formula  symmetry  method  remark  magnetic moment per atom [Bohr magnetons per atom]
V(SH)S  Pm  r²SCAN  the magnetic order is undecided  0.00